Simulation summary

Within HSE06, the (100) surface of SnTe3 (space group P4/nmm) (4.4 Å film) is found to have a calculated bandgap of 0.0 eV.

The (100) surface of ZrTiN (space group Pmn21) (7.9 Å film) was studied in LDA, where its calculated bandgap equals 0.0 eV.